Calculated properties

Task: estimate the vdW-DF-C09 result for a free-standing 2D crystal of Mo3SnSe8.
Answer: near-Fermi-level density of states (DOS, window half-width ≈ 0.2 eV) 0.336 states/eV per atom

Task: estimate the PW91 result for Pt4SiGe3 in Pm ((010)-plane biaxial strain: -0.5%).
Answer: near-Fermi-level density of states (DOS, window half-width ≈ 0.2 eV) 0.242 states/eV per atom

Q: What does PBE give for HfWMo2N4 in P2/m (+1.5% biaxial strain in (100), no Poisson relaxation)?
A: The near-Fermi-level density of states (DOS, window half-width ≈ 0.2 eV) is 0.460 states/eV per atom, the E(ε) − E(0) is 11.56 meV/atom and the mean in-plane stress (negative in compression) is 11.53 GPa.

Task: estimate the PBE result for Ge2ZrNbO6 in Pmm2.
Answer: near-Fermi-level density of states (DOS, window half-width ≈ 0.2 eV) 0.220 states/eV per atom

Q: What does AM05+U give for MgCu2VO4 in P-6m2 ((0001)-plane biaxial strain: -1%) (remark: doubtful)?
A: The near-Fermi-level density of states (DOS, window half-width ≈ 0.2 eV) is 0.108 states/eV per atom.

Q: What does PBEsol give for TiNbO4 in I-4m2 (+2.4% biaxial strain in (001), no Poisson relaxation)?
A: The near-Fermi-level density of states (DOS, window half-width ≈ 0.2 eV) is 0.594 states/eV per atom, the spin polarisation in the vicinity of the Fermi level is 62.93 %, the largest single-site spin moment (m_max) is 0.421 Bohr magnetons, the E(ε) − E(0) is 19.41 meV/atom and the mean in-plane stress (negative in compression) is 10.43 GPa.

Task: estimate the AM05 result for Sr2ZrNbO6 in P4/mmm.
Answer: near-Fermi-level density of states (DOS, window half-width ≈ 0.2 eV) 0.196 states/eV per atom

Q: What does WC give for α-Ti (+2.4% biaxial strain in (0001), no Poisson relaxation)?
A: The near-Fermi-level density of states (DOS, window half-width ≈ 0.2 eV) is 1.107 states/eV per atom and the ⟨vF⟩ is 2.677 10⁵ m/s.

Task: estimate the PBE result for In5N2Sb3 in I-4m2.
Answer: near-Fermi-level density of states (DOS, window half-width ≈ 0.2 eV) 0.389 states/eV per atom

Q: What does optB88-vdW give for Hf2CN in P4/mmm ((100)-plane biaxial strain: +3%)?
A: The near-Fermi-level density of states (DOS, window half-width ≈ 0.2 eV) is 0.241 states/eV per atom and the ⟨vF⟩ is 8.468 10⁵ m/s.

Q: What does PBEsol give for RuNiGe4 in R-3m (+1% biaxial strain in the (10-10) plane)?
A: The near-Fermi-level density of states (DOS, window half-width ≈ 0.2 eV) is 0.484 states/eV per atom, the E(ε) − E(0) is 1.241 meV/atom and the mean in-plane stress (negative in compression) is 1.389 GPa.

Task: estimate the PBEsol result for LiCu3 in I4/mmm ((110)-plane biaxial strain: -1%).
Answer: near-Fermi-level density of states (DOS, window half-width ≈ 0.2 eV) 0.308 states/eV per atom and ⟨vF⟩ 8.841 10⁵ m/s

Q: What does PBEsol+SOC give for α-Sn in Fd-3m?
A: The near-Fermi-level density of states (DOS, window half-width ≈ 0.2 eV) is 0.071 states/eV per atom.

Task: estimate the LDA result for Pd3Ru2PtSi3 in Amm2 ((001)-plane biaxial strain: +2%).
Answer: near-Fermi-level density of states (DOS, window half-width ≈ 0.2 eV) 0.546 states/eV per atom

Q: What does SCAN give for Sr2SnNbO6 in P4/mmm?
A: The near-Fermi-level density of states (DOS, window half-width ≈ 0.2 eV) is 0.340 states/eV per atom.

Task: estimate the RPBE result for Ni4FeRu3 in R-3m (at a pressure of 2.5 GPa).
Answer: near-Fermi-level density of states (DOS, window half-width ≈ 0.2 eV) 1.431 states/eV per atom, spin polarisation in the vicinity of the Fermi level -18.49 % and largest single-site spin moment (m_max) 2.668 Bohr magnetons

Task: estimate the PBE result for CuSiP2 in I-42d (+1.2% biaxial strain in the (001) plane).
Answer: near-Fermi-level density of states (DOS, window half-width ≈ 0.2 eV) 0.571 states/eV per atom, E(ε) − E(0) 1.628 meV/atom and mean in-plane stress (negative in compression) 1.220 GPa

Task: estimate the WC result for Al4NPAs2 in P-42m (remark: doubtful).
Answer: near-Fermi-level density of states (DOS, window half-width ≈ 0.2 eV) 0.032 states/eV per atom

Task: estimate the vdW-DF-C09 result for HfZrNbN3 in Imm2 (constrained to the HfTiNbN3 lattice).
Answer: near-Fermi-level density of states (DOS, window half-width ≈ 0.2 eV) 0.304 states/eV per atom

Task: estimate the PBEsol result for TiMoC in P3m1.
Answer: near-Fermi-level density of states (DOS, window half-width ≈ 0.2 eV) 0.631 states/eV per atom and ⟨vF⟩ 2.016 10⁵ m/s

Task: estimate the RPBE result for a free-standing 2D crystal of SnMoS4 (+2% equibiaxial in-plane strain).
Answer: near-Fermi-level density of states (DOS, window half-width ≈ 0.2 eV) 0.415 states/eV per atom

Task: estimate the WC result for InLiO in P4/mmm (remark: doubtful).
Answer: near-Fermi-level density of states (DOS, window half-width ≈ 0.2 eV) 0.153 states/eV per atom

Task: estimate the r2SCAN result for CuSbTe2 in R3m (at a pressure of 4 GPa).
Answer: near-Fermi-level density of states (DOS, window half-width ≈ 0.2 eV) 0.520 states/eV per atom and ⟨vF⟩ 6.908 10⁵ m/s

Task: estimate the rev-vdW-DF2 result for TaWS3Se in P3m1.
Answer: near-Fermi-level density of states (DOS, window half-width ≈ 0.2 eV) 0.440 states/eV per atom

Task: estimate the PBE result for NbTa5 in Cmmm (constrained to the NbMo5 lattice).
Answer: near-Fermi-level density of states (DOS, window half-width ≈ 0.2 eV) 1.121 states/eV per atom

Q: What does PW91 give for SnSi3 in P3m1 (constrained to the GeSi3 lattice)?
A: The near-Fermi-level density of states (DOS, window half-width ≈ 0.2 eV) is 0.095 states/eV per atom.

Task: estimate the PBEsol result for Fe2PtNi in Pmm2 ((010)-plane biaxial strain: -1%).
Answer: near-Fermi-level density of states (DOS, window half-width ≈ 0.2 eV) 0.872 states/eV per atom, ⟨vF⟩ 3.039 10⁵ m/s, spin polarisation in the vicinity of the Fermi level -45.95 %, largest single-site spin moment (m_max) 2.641 Bohr magnetons, E(ε) − E(0) 3.638 meV/atom and mean in-plane stress (negative in compression) -4.629 GPa

Q: What does PBEsol give for 2H-Ag (-3.6% biaxial strain in (0001), no Poisson relaxation)?
A: The near-Fermi-level density of states (DOS, window half-width ≈ 0.2 eV) is 0.287 states/eV per atom and the ⟨vF⟩ is 13.28 10⁵ m/s.

Q: What does PBEsol give for CoPdCu in P-3m1?
A: The near-Fermi-level density of states (DOS, window half-width ≈ 0.2 eV) is 0.930 states/eV per atom, the spin polarisation in the vicinity of the Fermi level is -61.84 % and the largest single-site spin moment (m_max) is 1.849 Bohr magnetons.

Task: estimate the PBEsol result for CoPd3Ni2 in C2/m (-4.5% uniaxial strain along [001]).
Answer: near-Fermi-level density of states (DOS, window half-width ≈ 0.2 eV) 1.227 states/eV per atom, spin polarisation in the vicinity of the Fermi level -75.13 % and largest single-site spin moment (m_max) 1.901 Bohr magnetons

Task: estimate the PBEsol result for Ta3WN4 in Imm2 ((010)-plane biaxial strain: -2%).
Answer: near-Fermi-level density of states (DOS, window half-width ≈ 0.2 eV) 0.283 states/eV per atom, E(ε) − E(0) 21.66 meV/atom and mean in-plane stress (negative in compression) -16.98 GPa

Q: What does rev-vdW-DF2 give for PdIn in Pm-3m?
A: The near-Fermi-level density of states (DOS, window half-width ≈ 0.2 eV) is 0.402 states/eV per atom and the ⟨vF⟩ is 9.296 10⁵ m/s.